Simulation summary

PdGeS4 (P2/m) / optPBE-vdW / hole effective mass mh* harmonically averaged over directions 0.801 mₑ
SrGeSb2O8 (C2/m) / HSE (remark: doubtful) / hole effective mass mh* harmonically averaged over directions 2.222 mₑ